At the r2SCAN+rVV10 level, Cs2BaSrBr6 (P21/c) shows a nearest neighbours (Sr–Br) of 3.01 Å, a nearest neighbours (Ba–Br) of 3.16 Å and a nearest neighbours (Cs–Br) of 3.60 Å.

According to r2SCAN+U, TlNpSbO₆ (Imma) has a nearest neighbours (Sb–O) of 1.97 Å, a nearest neighbours (Np–O) of 2.04 Å and a nearest neighbours (Tl–O) of 2.66 Å.

At the r2SCAN meta-GGA level, K₃LuB₂₄ (Amm2) shows a nearest neighbours (B–B) of 1.63 Å, a nearest neighbours (Lu–B) of 2.66 Å and a nearest neighbours (K–B) of 3.05 Å.

At the r2SCAN meta-GGA level, MgNi₂Sn₄ (R3̄m) shows a nearest neighbours (Ni–Sn) of 2.61 Å and a nearest neighbours (Mg–Ni) of 2.75 Å.

According to r2SCAN meta-GGA, Sc₄BiSbN (Cmcm) has a nearest neighbours (Sc–N) of 2.18 Å, a nearest neighbours (Sc–Sb) of 3.00 Å and a nearest neighbours (Sc–Bi) of 3.01 Å.

At the r2SCAN meta-GGA level, Mg₂Ni₅CuB₂ (P4/mbm) shows a nearest neighbours (Ni–B) of 2.03 Å, a nearest neighbours (Mg–B) of 2.42 Å and a nearest neighbours (Ni–Cu) of 2.46 Å.

At the r2SCAN meta-GGA level, SrNiUS₄ (P2₁/m) shows a nearest neighbours (Ni–S) of 2.16 Å, a nearest neighbours (U–S) of 2.67 Å and a nearest neighbours (Sr–S) of 2.95 Å.

At the r2SCAN meta-GGA level, Bi₆ZnP₂O₁₄F₂ (C2/c) shows a nearest neighbours (P–O) of 1.51 Å, a nearest neighbours (P–F) of 1.60 Å, a nearest neighbours (Zn–O) of 1.87 Å and a nearest neighbours (Bi–O) of 2.15 Å.

According to r2SCAN+rVV10, C10H8CuN10 (P21/c) has a nearest neighbours (N–H) of 1.03 Å, a nearest neighbours (C–H) of 1.08 Å, a nearest neighbours (C–N) of 1.17 Å and a nearest neighbours (Cu–N) of 1.97 Å.

According to r2SCAN+rVV10, CrMo₂Te₄Se₂ (R3m) has a nearest neighbours (Cr–Se) of 2.51 Å and a nearest neighbours (Mo–Te) of 2.71 Å.

According to r2SCAN meta-GGA, La₂Ni₄InGa₃ (P4̄m2) has a nearest neighbours (Ni–Ga) of 2.39 Å, a nearest neighbours (Ni–In) of 2.56 Å and a nearest neighbours (La–Ni) of 3.16 Å.

According to r2SCAN+rVV10, BaLa₅P₆ (C2/m) has a nearest neighbours (La–P) of 2.93 Å and a nearest neighbours (Ba–P) of 3.19 Å.